wurtzite GaN in P63mc, Be on Ga's site next to In on Ga's site, charge -1 by DFT (r2SCAN) (remark: such values missed their lab check, which had only other elements) => initial-state Ga 2p core-level binding energy shift relative to the pristine crystal for an atom 2.8 Å from the defect center -0.47 eV, initial-state Ga 2p core-level binding-energy shift relative to the perfect crystal, averaged over 2 atoms 3.5 Å from the defect center -0.43 eV, initial-state Ga 2p core-level binding-energy shift relative to the perfect crystal, averaged over 4 atoms 4.1 Å from the defect center -0.42 eV, initial-state Ga 2p core-level binding energy shift relative to the pristine crystal for an atom 4.7 Å from the defect center -0.44 eV